Simulation summary

Ca2Ge3O8 (C2/m) by r2SCAN meta-GGA -> density 4.68 g/cm³, cohesive energy 5.33 eV/atom
Rh15Pt9Sn4 (C2/m) by r2SCAN meta-GGA -> density 14.90 g/cm³, cohesive energy 5.38 eV/atom, states at Fermi level 1.011 per eV per atom
Si39P2Se40S39 (P1) by vdW-DF3-opt2 -> density 3.14 g/cm³, energy above competing phases 16 meV/atom
PtAl7F24 (C2/m) by r²SCAN0 -> density 3.74 g/cm³
Ta36TlSi17C18 (P-6m2) by r2SCAN meta-GGA -> density 12.35 g/cm³, energy above competing phases 95 meV/atom, cohesive energy 7.55 eV/atom, states at Fermi level 0.29 per eV per atom
HoIr2P2 (P-3m1) by r2SCAN meta-GGA -> density 11.92 g/cm³, states at Fermi level 0.451 per eV per atom
TaMnSi (Pnma) by r2SCAN meta-GGA -> density 10.53 g/cm³, energy above competing phases -79 meV/atom, cohesive energy 5.86 eV/atom, states at Fermi level 0.25 per eV per atom
Ti3Si2 (P63mc) by r2SCAN meta-GGA -> density 4.35 g/cm³, energy above competing phases 27 meV/atom, cohesive energy 5.46 eV/atom, states at Fermi level 0.57 per eV per atom
LiZn2GaO4 (Pmn21) by r2SCAN meta-GGA -> density 4.98 g/cm³, energy above competing phases 0 meV/atom, cohesive energy 4.24 eV/atom
CsIrPtSi2 (I-4m2) by r2SCAN meta-GGA -> density 7.83 g/cm³, energy above competing phases 68 meV/atom, cohesive energy 5.13 eV/atom, states at Fermi level 0.22 per eV per atom
BiB2Se4 (P4/nnc) by r²SCAN+rVV10 -> density 5.83 g/cm³, energy above competing phases 41 meV/atom, cohesive energy 3.96 eV/atom
Cu6ZnO8 (Fm-3m) by r2SCAN meta-GGA -> density 5.22 g/cm³, energy above competing phases 46 meV/atom, cohesive energy 3.97 eV/atom, states at Fermi level 0.20 per eV per atom
Pd4InAl (P4/nmm) by r²SCAN+rVV10 -> density 10.35 g/cm³, energy above competing phases 18 meV/atom, cohesive energy 4.71 eV/atom, states at Fermi level 0.29 per eV per atom
GdCu18In8Ga9O36 (P-3m1) by r2SCAN meta-GGA -> density 6.37 g/cm³, energy above competing phases 87 meV/atom, cohesive energy 4.48 eV/atom
Co6Pt18BP3 (Pmmm) by r2SCAN meta-GGA -> density 16.37 g/cm³, energy above competing phases 34 meV/atom, cohesive energy 5.49 eV/atom, states at Fermi level 0.45 per eV per atom
MgTa2F12·2H2O (P-1), NM calculation by r²SCAN+rVV10 -> density 4.19 g/cm³, cohesive energy 4.98 eV/atom
La11AgAl6B60 (Pmm2) by r2SCAN meta-GGA -> density 4.63 g/cm³, energy above competing phases 22 meV/atom, cohesive energy 6.20 eV/atom, states at Fermi level 0.16 per eV per atom
SrCu2O2 (I41/amd) by r2SCAN meta-GGA -> density 5.61 g/cm³, energy above competing phases 29 meV/atom, cohesive energy 4.58 eV/atom; vs experiment: density 5.51 g/cm³ (single crystal, direct density measurement)
YSiTe3 (R-3) by r2SCAN meta-GGA -> density 4.76 g/cm³, energy above competing phases 9 meV/atom, cohesive energy 4.04 eV/atom
Li4Ca3Ge2N6 (C2/m) by r2SCAN meta-GGA -> density 3.57 g/cm³, energy above competing phases -34 meV/atom, cohesive energy 4.10 eV/atom
TmAg3Cl6 (R-3) by r2SCAN meta-GGA -> density 4.73 g/cm³, energy above competing phases 11 meV/atom
D019 LaAl3 by GGA-PBEsol -> density 4.21 g/cm³, energy above competing phases -17 meV/atom, states at Fermi level 0.37 per eV per atom; vs experiment: density 4.12 g/cm³ (X-ray density)
Li2Zr3Sn3N (P63/mcm) by GGA-PBEsol -> density 6.72 g/cm³, energy above competing phases 24 meV/atom, states at Fermi level 0.53 per eV per atom
VW4Pb (P4/nmm) by r2SCAN meta-GGA -> density 15.29 g/cm³, cohesive energy 6.48 eV/atom, states at Fermi level 0.402 per eV per atom